DFT results

When single Ag atom on free-standing monolayer 1H-TaS₂ with one S of the top layer substituted by O (landing site for approach from below) is calculated with rev-vdW-DF2, the Q_B(Ag) is 0.49 e, the Hirshfeld spin population of Ag, N↑ − N↓ is 0.00 μB, the total magnetic moment is 0 μB, the d_min(Ag–S) is 2.54 angstrom and the d_min(Ag–Ta) is 3.21 angstrom. When NiAs-type IrSn (space group P6₃/mmc) is calculated with TASK (remark: not checked against measurements), the ballistic-limit conductance per cross-sectional area, current crossing the (0001) plane is 0.606 ×10¹⁵ S/m², the ballistic-limit conductance per cross-sectional area, current crossing the (10-10) plane is 0.729 ×10¹⁵ S/m², the ballistic-limit conductance per cross-sectional area, current crossing the (11-20) plane is 0.716 ×10¹⁵ S/m², the ballistic-limit conductance per cross-sectional area, current crossing the (10-11) plane is 0.684 ×10¹⁵ S/m² and the orientation-averaged ballistic conductance per unit area is 0.671 ×10¹⁵ S/m². When the reaction N-H* + HfCl4 → N-HfCl3* + HCl on (0001) face of beta-Si₃N₄ carrying 6.0 silicon-hydrogen bonds and 6.0 NH groups per square nanometre (cell footprint 1.50 nm²) is calculated with optB88-vdW//r2SCAN+rVV10 (remark: not checked against measurements; the gaseous product is hardly bound there), the energy of the adsorbed products relative to the separated reactants is 0.71 eV. When the Si–Cl bond-breaking reaction of Si(OH)₃-Cl with water in the aqueous phase (direct mechanism in pure water, no adduct, 3 extra explicit H2O, alternative to the lowest-energy path found) is calculated with LC-ωPBE-D3(BJ)/SMD//B3LYP-D4 (remark: this method missed its lab check), the Δ‡G at 25 °C (greatest increase from the reactants or any preceding local minimum) is 46.9 kJ/mol. We ran r2SCAN on an O atom (bonded to 3 In and 1 Ga; 3.44 Å from the defect) at an O vacancy holding one H (charge +1; as H on metal; the missing O was bonded to 1 In, 1 Ga and 1 Zn; nearest metals Zn at 2.0 Å, Ga at 2.0 Å, In at 2.5 Å, Ga at 2.7 Å and Ga at 3.1 Å) in InGaZnO₄ in the amorphous state (remark: such values missed their lab check; a learned potential made the glass; the sign means little, as η is near 1) and found that its ¹⁷O quadrupole coupling constant (C_Q) is -2.30 MHz and its asymmetry parameter η of the electric field gradient tensor is 0.92. When EtCpH* → EtCp* + H* on the Mo(110) surface (EtCpH: 1-ethylcyclopentadiene) is calculated with RPBE//rev-vdW-DF2, the forward barrier E_a,fwd, referenced to the adsorbed reactant is 0.28 eV and the transition-state level on the energy profile, with the gas-phase reactant as zero is -0.53 eV. We ran transition-state theory on r2SCAN+rVV10 on the reaction Hf(NEtMe)4 → C12H31HfN4* + H* (by C-H scission; Hf(NEtMe)4 = tetrakis(ethylmethylamido)hafnium) at a full inhibitor layer of acetic acid (bound by AcOH → C2H3O2* + ½ H2; 7.4 per nm²) on clean (110) surface of tungsten (1.48 nm² slab cell, gas phase at 10 Pa) (remark: not checked against measurements; from a constrained structure, not a true saddle; the inhibitors move aside, over an unknown barrier; with estimated vibrations) and found that its E_a(from adsorbed state, 250 °C) in the Arrhenius rate law is 3.49 eV, its log₁₀ of the Arrhenius prefactor for the surface reaction starting from the adsorbed state, in s⁻¹, at 250 °C is 9.4, its base-10 logarithm of the unimolecular rate constant from the adsorbed state in s⁻¹ at 250 °C is -24.3 and its log10 of the reactive uptake coefficient at 250 °C is -39.2. When HCHO* → CH₂* + O* on Ru(0001) is calculated with rev-vdW-DF2 (remark: this method missed its lab check), the forward barrier E_a,fwd, referenced to the adsorbed reactant is 0.83 eV and the transition-state level on the energy profile, with the gas-phase reactant as zero is -0.56 eV.